crystal, functional, remark, result
an O vacancy in amorphous In-Ga-Mg oxide (In:Ga:Mg = 1:1:1), HSE06 (relaxed in HSE06), a learned potential made the glass; not checked against measurements, "σ of the lowest one-hop vacancy barrier over sites, charge +2 0.32 eV"
"V_O filled by one H in amorphous In-Y-O, In:Y = 5:1", HSE06 (relaxed in HSE06), a learned potential made the glass; not checked against measurements; in r2SCAN it would probably ionise first at some sites, "std. dev. over sites of the lowest single-hop barrier, H from metal to hydroxyl, charge +1 0.38 eV; standard deviation of the easiest single hop's barrier height over sites, for H hopping from metal to metal in charge state +1 0.73 eV"
substitutional F on the O site in amorphous In-Ga-O (In:Ga = 2:1), r2SCAN, a learned potential made the glass; not checked against measurements; a lower hop is often missed; one hop doesn't show how mobile it is; the sites that gave a value needn't be typical, "σ(Ea) over sites, lowest single hop of F, q = +1 0.75 eV"
oxygen vacancy in amorphous indium–aluminum–zinc oxide (In:Al:Zn atomic ratio 3:1:2), HSE06 (relaxed in HSE06), a learned potential made the glass; not checked against measurements, "σ of the lowest one-hop vacancy barrier over sites, charge +2 0.23 eV"
H interstitial in 3:1:2 (In:Si:Zn) amorphous In-Si-Zn oxide, r2SCAN, a learned potential made the glass; not checked against measurements; in r2SCAN it would probably ionise first at some sites, "standard deviation of the easiest single hop's barrier height over sites, for H hopping from metal to metal in charge state -1 0.45 eV"